Calculated properties

Compound; Symmetry; System; Theory; Remark; Result
anatase (TiO2); -; nitrogen-yttrium pair (N(O)–Y(Ti)), most stable geometry for each charge state; HSE06; "the pair may not be bound; the supercell may bias an open shell's anisotropy; its two charges lie on unlike sites or axes; not checked against measurements"; "transition level above the valence band top at a hydrostatic volume change of -1.5% (+1/-2) 2.441 eV; transition level above the valence band top at -2% biaxial strain in the (001) plane (+1/-2) 2.555 eV; transition level above the valence band top at -1% strain under uniaxial stress along [100] in the most favourable orientation (+1/-2) 2.477 eV"
monoclinic ZrO2; -; niobium-scandium pair (Nb(Zr)–Sc(Zr)), most stable geometry for each charge state; HSE06; "the pair may not be bound; the supercell may bias an open shell's anisotropy; its two charges lie on unlike sites or axes; not checked against measurements"; "transition level above the valence band top at a hydrostatic volume change of -1.5% (-1/-2) 4.754 eV; transition level above the valence band top at a hydrostatic volume change of +1.5% (-1/-2) 4.627 eV; transition level above the valence band top at -2% biaxial strain in the (001) plane (-1/-2) 4.914 eV; transition level above the valence band top at +2% biaxial strain in the (001) plane (-1/-2) 4.496 eV; transition level above the valence band top at -1% strain under uniaxial stress along [100] (-1/-2) 4.743 eV; transition level above the valence band top at +1% strain under uniaxial stress along [100] (-1/-2) 4.622 eV"
C; Fd-3m; aluminum-magnesium pair (Al(C)–Mg(C)), most stable geometry for each charge state; HSE06; -; "transition level above the valence band top at a hydrostatic volume change of -1.5% (+1/0) 0.808 eV; transition level above the valence band top at a hydrostatic volume change of +1.5% (+1/0) 0.848 eV; transition level above the valence band top at -2% biaxial strain in the (001) plane in the most favourable orientation (+1/0) 0.559 eV; transition level above the valence band top at +2% biaxial strain in the (001) plane in the most favourable orientation (+1/0) 0.567 eV; transition level above the valence band top at -1% strain under uniaxial stress along [110] in the most favourable orientation (+1/0) 0.691 eV; transition level above the valence band top at +1% strain under uniaxial stress along [110] in the most favourable orientation (+1/0) 0.673 eV"
3C-GaP; -; antimony replacing gallium (Sb(Ga)), most stable geometry for each charge state; HSE06; not checked against measurements; "transition level above the valence band top at a hydrostatic volume change of -1.5% (+1/0) 1.458 eV; transition level above the valence band top at a hydrostatic volume change of +1.5% (+1/0) 1.415 eV; transition level above the valence band top at +2% biaxial strain in the (001) plane (+1/0) 1.255 eV; transition level above the valence band top at +1% strain under uniaxial stress along [110] (+1/0) 1.365 eV"
alpha-quartz SiO2; P3221; Ge on Si's site next to interstitial Li, in its lowest form at each charge; HSE06; not checked against measurements; "transition level above the valence band top at a hydrostatic volume change of -1.5% (+1/-1) 5.287 eV; transition level above the valence band top at a hydrostatic volume change of +1.5% (+1/-1) 5.195 eV; transition level above the valence band top at -2% biaxial strain in the (001) plane (+1/-1) 5.379 eV; transition level above the valence band top at +2% biaxial strain in the (001) plane (+1/-1) 5.112 eV; transition level above the valence band top at -1% strain under uniaxial stress along [100] in the most favourable orientation (+1/-1) 5.253 eV; transition level above the valence band top at +1% strain under uniaxial stress along [100] in the most favourable orientation (+1/-1) 5.185 eV"
4H-SiC; -; vacancy-fluorine pair (V(Si)–F(i)), most stable geometry for each charge state; HSE06; "the spin is unsure; its two charges lie on unlike sites or axes; not checked against measurements"; "transition level above the valence band top at a hydrostatic volume change of -1.5% (-1/-2) 2.614 eV; transition level above the valence band top at a hydrostatic volume change of +1.5% (-1/-2) 2.537 eV; transition level above the valence band top at -2% biaxial strain in the (001) plane (-1/-2) 2.472 eV; transition level above the valence band top at +2% biaxial strain in the (001) plane (-1/-2) 2.439 eV; transition level above the valence band top at -1% strain under uniaxial stress along [100] in the most favourable orientation (-1/-2) 2.530 eV; transition level above the valence band top at +1% strain under uniaxial stress along [100] in the most favourable orientation (-1/-2) 2.537 eV"
wurtzite AlN; P6_3mc; gallium-sulfur pair (Ga(Al)–S(N)), most stable geometry for each charge state; HSE06; not checked against measurements; "transition level above the valence band top at a hydrostatic volume change of -1.5% (0/-1) 5.333 eV; transition level above the valence band top at a hydrostatic volume change of +1.5% (0/-1) 5.196 eV; transition level above the valence band top at -2% biaxial strain in the (001) plane (0/-1) 5.523 eV; transition level above the valence band top at +2% biaxial strain in the (001) plane (0/-1) 4.963 eV; transition level above the valence band top at -1% strain under uniaxial stress along [100] in the most favourable orientation (0/-1) 5.320 eV; transition level above the valence band top at +1% strain under uniaxial stress along [100] in the most favourable orientation (0/-1) 5.213 eV"
α-Al2O3; -; calcium-fluorine pair (Ca(Al)–F(O)), most stable geometry for each charge state; HSE06; "the supercell may bias an open shell's anisotropy; not checked against measurements"; "transition level above the valence band top at a hydrostatic volume change of -1.5% (+1/0) 0.658 eV; transition level above the valence band top at a hydrostatic volume change of +1.5% (+1/0) 0.694 eV; transition level above the valence band top at -2% biaxial strain in the (001) plane (+1/0) 0.671 eV; transition level above the valence band top at +2% biaxial strain in the (001) plane (+1/0) 0.481 eV; transition level above the valence band top at -1% strain under uniaxial stress along [100] in the most favourable orientation (+1/0) 0.695 eV; transition level above the valence band top at +1% strain under uniaxial stress along [100] in the most favourable orientation (+1/0) 0.672 eV"